Calculated properties

harmonic transition-state theory on optB88-vdW//rev-vdW-DF2 run on the reaction O2* → 2 O* on Ir(211) precovered with 9.1 O per nm², 1.09 nm² cell (remark: the same calculation in rev-vdW-DF2 missed its lab check on clean surfaces' barriers; the layer rearranges into a higher form than its reference, and a lower one may exist; the layer has a lower arrangement that the search missed; the search may have missed a lower arrangement of the layer) finished: log10 of the forward rate constant in s⁻¹ at 200 °C = 11.2, log10 of the forward rate constant in s⁻¹ at 300 °C = 11.5, log10 of the forward rate constant in s⁻¹ at 400 °C = 11.7, log10 of the site-normalized backward rate constant in s⁻¹ at unit coverages, 300 °C = 0.1
binary-encounter-Bethe (BEB) theory on G0W0 levels//ωB97X-D3(BJ) run on gaseous InH3(NH3), name: amminetrihydridoindium (remark: not checked against measurements) finished: electron-impact ionisation rate coefficient for Maxwellian electrons at kT = 2 eV = 3.8e-16 m³/s, electron-impact ionisation rate coefficient for Maxwellian electrons at kT = 3 eV = 2.7e-15 m³/s, electron-impact ionisation rate coefficient for Maxwellian electrons at kT = 5 eV = 1.5e-14 m³/s, electron-impact ionisation rate coefficient for Maxwellian electrons at kT = 10 eV = 7.1e-14 m³/s
rev-vdW-DF2 run on CH3CH2O adsorbed on Mo(110) precovered with 10.7 O per nm², 1.12 nm² cell (remark: the layer has a lower arrangement that the search missed) finished: shortest adsorbate-to-substrate O–Mo bond distance = 2.11 Å, C-H bond length of the adsorbed species = 1.10 Å, internal C-C bond length of the adsorbate = 1.51 Å, C-O bond length of the adsorbed species = 1.48 Å
rev-vdW-DF2 run on 3-layer stack of α-In2Se3 (fourfold side down) in AbBcA CaAbC BcCaB stacking, stacking written from the bottom layer up, anion sites capitalized (remark: not checked against measurements; rough, as the gap is nearly or fully closed) finished: valence band edge Ev relative to the vacuum above the top surface = -6.481 eV, E_CBM − E_vac (top side) = -6.563 eV
r2SCAN+rVV10 run on adsorbed Pt monomer on compressively strained Au(111) (3%, biaxial) finished: nearest-neighbour distance to Au at the preferred adsorption site = 2.60 Å, height above the topmost atom of the clean surface at the most stable adsorption site = 1.87 Å, Bader charge at the lowest-energy site = -0.13 e, absolute Hirshfeld spin moment of the adatom at its most stable site = 0.00 μ_B, relative energy of the hcp site with respect to the fcc site = 0.061 eV
r2SCAN with HSE06 band edges run on α-quartz GeO2 (P3_121), vanadium atom occupying a Ge lattice site (remark: less sure for a partly filled d or f shell; the host's gap may be too narrow; this method missed its lab check) finished: charge-state transition level (0/+) referenced to the VBM = 3.67 eV, charge-state transition level (0/+) under the CBM = 1.82 eV, charge-state transition level (-/0) referenced to the VBM = 5.14 eV, charge-state transition level (-/0) under the CBM = 0.35 eV
r2SCAN+rVV10 run on Ge(111), with one F on each top Ge atom, etch step (*Ge)3GeF + H2O(g) → (*Ge)3Ge(OH) + HF(g) (H2O replacing F), 1.25 nm² cell (remark: this method missed its lab check on barriers) finished: E(TS) − E(adsorbed state) = 0.65 eV, energy of the transition state relative to the isolated reactants = 0.08 eV, ETS − E_products(ads) = 0.43 eV, overall activation energy with desorption included, taken as the largest climb from any state to a later one = 0.72 eV
r2SCAN with semicore states run on amorphous In-Ga-Zn oxide (In:Ga:Zn = 3:2:1), O atom (bonded to 2 In and 1 Ga at 1.80 to 2.19 Å), defect-free, quenched sample 8 (remark: such values missed their lab check; a learned potential made the glass) finished: nuclear quadrupole coupling constant C_Q of ¹⁷O = 4.79 MHz
r2SCAN+rVV10 with HSE06 band edges run on orthorhombic Sb2Se3, point defect Cl_{i} (remark: a lower state may be missing; a further charge may be stable) finished: lowest thermodynamically stable charge state = -1 e
r2SCAN+rVV10 run on polar orthorhombic (Pca21) ZrO2 with Sr on 6.25% of the cation sites and W on 6.25% of the cation sites, stress-free, one quasi-random Zr28Sr2W2O64 cell, single domain, axis 1 the long one and 3 along the polarization as counted from fluorite (remark: not checked against measurements) finished: C11 = 310 GPa, C22 = 353 GPa, C33 = 340 GPa, C23 = 117 GPa, C13 = 94 GPa, C12 = 121 GPa
r2SCAN ΔSCF on r2SCAN+rVV10 geometries run on fluorine-terminated m-HfO2(001) with a bridging F density of 7.6 nm⁻², surface Hf atom (bonded to 4 O and 2 F, and to F of the adsorbate; 1.0 Å below the adsorbate-free surface's top heavy atom) beside intact adsorbed SiF4, adsorbed at a surface density of 0.95 × 10¹⁴ per cm² (remark: its lab check passed, but had no case like this; one of several forms of this termination; the surface is metastable, as it has a lower form; at best metastable, as a reacted form is lower; less sure for a transition metal in a compound) finished: Hf 4f7/2 binding energy shift relative to the substrate peak = 0.88 eV, Hf 4f7/2 core-level shift excluding final-state screening, relative to the same line of the substrate = 0.56 eV, ΔBE_final(Hf 4f7/2) vs. substrate peak = 0.32 eV
DFT (r2SCAN) run on gallium antimonide (GaSb) (F-43m), (111)[11-2] shear superimposed on a constant hydrostatic tensile stress of 2 GPa, other stress components relaxed, stress and strain relative to the hydrostatic state finished: enthalpy of deformation (1.4% strain in shear) = 0.5 meV/atom, enthalpy of deformation (3.5% strain in shear) = 3.1 meV/atom, enthalpy of deformation (7% strain in shear) = 11.9 meV/atom, enthalpy of deformation (10.5% strain in shear) = 25.9 meV/atom, enthalpy of deformation (14% strain in shear) = 44.3 meV/atom, enthalpy of deformation (17.5% strain in shear) = 66.4 meV/atom
DFT (r2SCAN) run on beta-Ga2O3 (C2/m), Re on Ga's site, on the Ga site with 6 O neighbours at a mean 2.00 Å, net spin 0 μB at charge +4 and 1 μB at charge +3, in a metastable form at charge +4 (remark: one charge would lose its carrier to a band; from an extrapolated curve; such barriers missed their lab check, and real ones can be far lower) finished: Eb,n (classical, CC diagram, q = +4 before capture) = 1.37 eV
ωB97M-V//ωB97X-D3(BJ) run on gaseous Co(vtms)(CO), name: carbonyl(vinyltrimethylsilane)cobalt (remark: not checked against measurements) finished: adiabatic ionisation potential (AIP) = 5.85 eV
LAK on r2SCAN geometries run on non-crystalline In–Ga–Zn oxide with [In]:[Ga]:[Zn] = 1:4:1, Zn atom (bonded to 5 O; 3.50 Å from the defect) at an O vacancy holding two H (charge +2; as one H on metal and a hydroxyl; the missing O was bonded to 1 In, 1 Ga and 1 Zn; nearest metals Ga at 2.1 Å, Zn at 2.2 Å, In at 2.7 Å, Ga at 2.8 Å and Zn at 3.1 Å) (remark: such values missed their lab check; a learned potential made the glass; the sign means little, as η is near 1) finished: ⁶⁷Zn NMR quadrupolar coupling parameter C_Q = -12.2 MHz
HISS run on cubic Y2O3, point defect Sn_{Y}, Y site with 6 O ligands, mean bond length 2.28 Å, net spin moment 1 μB when the charge is -2 and 0 μB when it is -3 (remark: one charge is never the lowest (negative U); the host also self-traps holes; such values missed their lab check) finished: spectral width of the emission at T = 0 K (h⁺ capture, initial q = -3) = 0.49 eV
r2SCAN with semicore states run on Ga-Zn-O in the amorphous phase (Ga:Zn at. ratio 1:5), Zn atom (bonded to 4 O at 1.92 to 2.08 Å) (the higher in coupling of 2 such), non-defective cell, melt-quench realization 6 (remark: such values missed their lab check; a learned potential made the glass) finished: ⁶⁷Zn NMR quadrupolar coupling parameter C_Q = 23.9 MHz
r2SCAN+rVV10 run on SrO-terminated tetragonal SrTiO3 (001), bare before modification, with 2.5 O/nm² substituted by 2 Br each, reaction O(surface) + Br2(g) → 2 Br(surface) + 1/2 O2(g), cell area 1.21 nm² (remark: not checked against measurements; a rebuilt layer, which a real surface needn't reach) finished: avg. reaction energy, zero to current coverage = -1.83 eV
r2SCAN on HSE06 geometries run on monoclinic ZrO2 (P21/c), Si on Zr's site next to a vacancy of O, charge -1, spin 1/2, on the O site with 3 Zr at a mean 2.09 Å, about C1 symmetry finished: net unpaired spin on all oxygen atoms combined = 0.25 electrons, net unpaired spin on all silicon atoms combined = 0.48 electrons, net unpaired spin on all zirconium atoms combined = 0.27 electrons
DFT (LDA) run on Ba-substituted polar orthorhombic Hf0.5Zr0.5O2 with Ba on 3.12% of cation sites and 1.56% of the O sites vacant to compensate it, (111) film, -3% biaxial strain, one Zr16Hf15BaO63 SQS, lowest-barrier unconstrained switching path found, 32 f.u. (remark: not checked against measurements) finished: polarisation switching barrier = 22.2 meV per formula unit
HISS run on O vacancy with added N near the interface of monoclinic HfO2(001) on amorphous SiO2, 0.6 Å from interface 1 on the amorphous SiO2 side (remark: one site in one model; the defect moves or rebonds away from this site; includes a wider rearrangement of the stack; its depth differs with its charge; the same calculation in HSE06 missed its lab check) finished: defect level (+2/+1) measured from the valence band edge of monoclinic HfO2 = 2.34 eV
G0W0@ωB97X-D3(BJ)//ωB97X-D3(BJ) run on gaseous MoO2Cl2(NHMe2), name: dichloro(dimethylamine)dioxomolybdenum (remark: not checked against measurements) finished: ionization energy of occupied level 7, counted from the highest, degenerate levels grouped = 13.2 eV, ionization energy of occupied level 8, counted from the highest, degenerate levels grouped = 13.7 eV, ionization energy of occupied level 9, counted from the highest, degenerate levels grouped = 14.0 eV, ionization energy of occupied level 10, counted from the highest, degenerate levels grouped = 14.1 eV, ionization energy of occupied level 11, counted from the highest, degenerate levels grouped = 14.4 eV, ionization energy of occupied level 12, counted from the highest, degenerate levels grouped = 14.6 eV
binary-encounter-Bethe (BEB) theory on G0W0 levels//ωB97X-D3(BJ) run on gaseous Fe(OAc)3, name: tris(acetato)iron (remark: not checked against measurements) finished: electron-impact ionisation rate coefficient for Maxwellian electrons at kT = 2 eV = 3e-16 m³/s, electron-impact ionisation rate coefficient for Maxwellian electrons at kT = 3 eV = 3.1e-15 m³/s, electron-impact ionisation rate coefficient for Maxwellian electrons at kT = 5 eV = 2.5e-14 m³/s, electron-impact ionisation rate coefficient for Maxwellian electrons at kT = 10 eV = 1.5e-13 m³/s
PBE0-D3(BJ)//ωB97X-D3(BJ) run on homogeneous gas reaction in which Ga(CH3)3 and GeH4 swap ligands to yield GaH(CH3)2 and GeH3CH3 (remark: not checked against measurements) finished: 298 K reaction enthalpy = 4.4 kJ mol⁻¹
DFT (LDA) run on antiparallel bilayer of H-WTe2 on ZrS2 in AbC BaB stacking, stacking written from the bottom layer up, anion sites capitalized, lattice mismatch fully accommodated by strain (remark: not checked against measurements; rough, as the gap is nearly or fully closed) finished: valence band edge Ev relative to the vacuum above the top surface = -5.031 eV, E_CBM − E_vac (top side) = -5.210 eV
r2SCAN + T-matrix and Boltzmann transport run on indium arsenide (InAs), point defect Co_{In}, net charge: -1, unpaired electrons: 3, free-carrier scattering omitted (remark: this method missed its lab check on dopants that give free carriers; the defect's scattering is probably a little low; leaves out scattering by the defect's spin or reorientation; the host's gap nearly or wholly closes in this functional) finished: lattice thermal conductivity (LTC) with 1 × 10^17 defects/cm^3 at room temperature = 24.2 W/mK, κL at room temperature with 1 × 10¹⁸ defects/cm³ = 24.1 W/mK, lattice thermal conductivity (LTC) with 1 × 10^19 defects/cm^3 at room temperature = 23.3 W/mK, phononic thermal conductivity at room temperature with 1 × 10²⁰ defects per cubic centimeter = 18.7 W/mK, κL at room temperature with 1 × 10²¹ defects/cm³ = 9.62 W/mK
r2SCAN+rVV10 run on hydroxylated α-Al2O3(0001) with 5.1 μ1-OH and 5.1 μ-OH per nm², etch step *Al + *OH + HBr(g) → *Al-Br + H2O(g) (HBr turning OH into H2O), in-plane cell area of 1.37 nm² finished: E_HOMO − E_vac of the slab before reaction = -7.48 eV, pre-reaction lowest unoccupied energy level of the slab with respect to vacuum = -1.76 eV
r2SCAN+rVV10 run on ZnSnO3 in the amorphous state, reaction Sn-O + H2 → Sn-H + H-O of one molecule with one Sn-O bond, one 1.96 Å bond screened for low product energy, nearest neighbours 5 O for the attacked Sn and 1 Sn plus 2 Zn for the leaving O, whose remaining bonds lie 110° and 112° from this one (remark: this method missed its lab check on reaction energies; a learned potential made the glass; other bonds change too; the search is unsure in glasses with a metal; reducing the cations instead may be far more favourable; the attacked bond doesn't fully break) finished: reaction energy ΔE referenced to the isolated molecule and the bare glass, negative if favorable = 0.04 eV
ωB97M-V/C-PCM//B3LYP-D4 run on the aqueous cleavage of the B-O bond of B(OH)2-OSi(OH)3 (a cluster model of borosilicate glass) by HF2⁻, 4 further explicit waters, etchant at 1 mol/L, associative path (remark: this method missed its lab check) finished: Gibbs energy change ΔG for forming the prereaction complex from the separated reactants at 25 °C = -0.9 kJ mol⁻¹, Gibbs free energy of the first transition state (B-F bond formation and H transfer) relative to the separated reactants at 25 °C = 39.2 kJ mol⁻¹, ΔG(INT) vs. separated reactants (adduct, 25 °C) = -6.8 kJ mol⁻¹, relative Gibbs energy of TS2 (B-O cleavage and H transfer, 25 °C, separated reactants = 0) = 27.9 kJ mol⁻¹, Gibbs free energy of the product complex relative to the separated reactants at 25 °C = 12.3 kJ mol⁻¹
DFT (r2SCAN) run on gallium nitride (GaN), Ca_{Ga}–P_{N} pair, total magnetization (μB): 1 for q = 0, 0 for q = -1 (remark: the pair isn't bound at some charges; from an extrapolated curve; such barriers missed their lab check, and real ones can be far lower) finished: Eb,p (classical, CC diagram, q = -1 before capture) = 0.06 eV
LDA on r2SCAN+rVV10 geometries run on metal–ferroelectric–metal stack (P4mm PbZr0.5Ti0.5O3 (001) film, TiC (001) electrodes, short-circuited), 16 cation planes thick, ending in (Zr,Ti)O2 below and PbO above, ordered alloy, rock-salt TiC strained to fit the film, abrupt single-domain model, at the bottom electrode (remark: the same calculation in r2SCAN+rVV10 missed its lab check; the electrode is strained by up to 7.7%; carriers spilled into the film in r2SCAN+rVV10, so barriers and fields reflect a pinned band edge, not the interface; includes any change in the interface's bonding) finished: electron barrier with polarization pointing away from the electrode minus that with it pointing toward the electrode = 0.89 eV
r2SCAN-D4/SMD//B3LYP-D4 run on Zr–O bond cleavage in Zr(OH)3-OZr(OH)3 (a cluster model of ZrO2) by OH⁻ in aqueous solution, without additional explicit water molecules, etchant 1 mol L⁻¹, hydrolysis route (remark: this method missed its lab check; the change with temperature is unreliable; the metal has fewer neighbors than in many solids, so may react far more easily than its film; the metal may hold too few waters; with so few waters the barrier may be far off; ωB97M-V's barriers on metals are below measured ones; forms with a further bridge, which can be much lower, were left out) finished: log10 of the Eyring rate constant per bond (s⁻¹) at 80 °C and 1 M etchant = 1.5